In$_2$Ga$_2$Se$_3$Te in Pm by MACE-MPA-0+D3(BJ) (machine-learned potential) => formation energy -0.47 eV per atom
Au2Ag in Cmcm by HSE (remark: doubtful: it includes the strain energy of another functional's geometry) => formation energy -0.05 eV per atom
B$_4$P$_3$N in Imm2 by LDA => formation energy -0.18 eV per atom
CoInSn in P4/mbm by GGA-PBEsol => formation energy -0.09 eV per atom
SrCa$_4$Au$_2$ in P2$_1$/m by GGA-PBEsol => formation energy -0.48 eV per atom
Cs4RbCuSb2 in R-3m by r²SCAN+SOC (remark: doubtful: it includes the strain energy of another functional's geometry) => formation energy -0.47 eV per atom
Ag$_3$Cu$_7$ in P4/mmm by vdW-DF2 (remark: doubtful: it includes the strain energy of another functional's geometry) => formation energy 0.14 eV per atom
MgNiP in P4/nmm by SCAN+rVV10 (remark: doubtful: it includes the strain energy of another functional's geometry) => formation energy -0.65 eV per atom